Computed values

compound	space group	system	functional	remark	result
Ga2 In1 Te4	I-42m	(1 0 1)-oriented surface, 16.3 Å film	r2SCAN+SOC	-	N(E) within ~0.2 eV of E_F 0.393 states/eV per atom
Hf1 S1 Te1	P21/m	N_{S} defect, 1 in 8	vdW-DF3-opt1	doubtful: it includes the strain energy of another functional's geometry	ΔE_sub 0.41 eV